[r²SCAN] Al2S3 in Cc: formation energy per atom = -1.2 eV per atom [measured: Al2S3 (P61): formation enthalpy -172.9 kcal/mol (298 K, combustion microbomb calorimetry)]